1. SiGeC2 (space group Ama2): optPBE-vdW theoretical band gap 0.00 eV